Computed values

With r2SCAN+D3(BJ), we obtain for Ba-site Sr (SrBa) in rhombohedral BaCa2LaAg4 (R-3m) (1 out of 4) a substitutional energy of -0.15 eV. With r2SCAN+D3(BJ), we obtain for monoclinic Sb4As2TeSe3 (Cm) a ρ of 6.043 g/cm^3, a mean nearest-neighbour distance of 2.613 Å, a unit-cell parameter a of 11.36 Å, a lattice parameter b of 4.061 Å, a cell length c of 13.12 Å and an angle between the a and c axes of the conventional cell of 114.6 °.